{"formula": "NbSeSI2", "sg": "#2", "case": "2D sheet, layer number N = 1", "xc": "rVV10", "cleaving energy [J/m2]": 0.31}
{"formula": "HfNi6Ge6", "sg": "P6/mmm", "case": "(10-11) surface, 7.6 Å film", "xc": "DFT-PBEsol", "WF [eV]": 4.73}
{"formula": "Mg2La8In intermetallic", "sg": "#12", "case": "(001) surface, 15.2 Å thin film", "xc": "hybrid DFT (HSE06)", "WF [eV]": 2.96}
{"formula": "VSn2 intermetallic", "case": "(0001) surface slab, around 7 angstroms thick, outermost tin swapped out for lead", "xc": "DFT (r2SCAN)", "remark": "doubtful", "DOS within ~0.2 eV of EF [states/eV per atom]": 0.533, "near-EF spin polarization [%]": -20.34}
{"formula": "ZrCr6Ge6", "sg": "P6/mmm", "xc": "hybrid DFT (HSE06)", "theoretical band gap [eV]": 0.00}
{"formula": "VGe2 (vanadium germanide)", "sg": "#139", "case": "(100) surface, 4.9 Å thin film", "xc": "PET-OMat-S (machine-learned potential)", "surface energy γ [J/m2]": 1.35}
{"formula": "Hf2Ni3CuAl2 intermetallic", "sg": "#156", "case": "v_Al^× defect (next to 6 Ni), 32-atom cell, chemical potentials of the pure elements", "xc": "DFT (r2SCAN)", "defect formation energy [eV]": 3.56}
{"formula": "GeSi6C", "sg": "#38", "case": "v_Si^× defect (next to 1 C), simulation box of 64 atoms", "xc": "DFT-PBEsol", "DOS within ~0.4 eV of EF [states/eV per atom]": 0.168}
{"formula": "CaPtCuGa2 intermetallic", "sg": "#119", "case": "Cu_Ga^× defect, simulation box of 25 atoms", "xc": "DFT (r2SCAN)", "DOS within ~0.4 eV of EF [states/eV per atom]": 0.455}
{"formula": "TiIrPdCu intermetallic", "sg": "#216", "case": "Ru_Ir defect, 1 out of 8", "xc": "DFT (r2SCAN)", "DOS within ~0.4 eV of EF [states/eV per atom]": 0.321}
{"formula": "MoZrSeTe3", "sg": "#156", "case": "Zr_Mo^× defect, simulation box of 24 atoms", "xc": "DFT (LDA)", "DOS within ~0.4 eV of EF [states/eV per atom]": 0.617}
{"formula": "NbSn2PtSe8", "sg": "P2/m", "xc": "r2SCAN+D3(BJ)", "density ρ [g cm⁻³]": 6.475, "⟨dNN⟩ [Å]": 2.581, "length of lattice vector a [Å]": 6.021, "b [Å]": 7.474, "lattice parameter c [Å]": 6.594, "angle β between the conventional lattice vectors a and c [degrees]": 90.09}
{"formula": "La2Rh3CuAl4 intermetallic", "sg": "#115", "case": "Ni_Cu defect, 1 out of 4", "xc": "DFT (r2SCAN)", "DOS within ~0.4 eV of EF [states/eV per atom]": 0.686}
{"formula": "BiSb3S6", "sg": "#11", "case": "Zn_Sb defect (site 1 of 3), 1 out of 12", "xc": "DFT-PBEsol", "substitutional energy [eV]": 0.00}
{"formula": "Nb2Cr3Fe intermetallic", "sg": "#166", "case": "Ta_Nb defect, 1 out of 8", "xc": "SOGGA", "remark": "doubtful: it includes the strain energy of another functional's geometry", "substitutional energy [eV]": -0.23}
{"formula": "LaIrAl2 intermetallic", "sg": "#160", "case": "(11-20) surface, 8.7 Å thin film", "xc": "hybrid DFT (HSE06)", "WF [eV]": 3.75}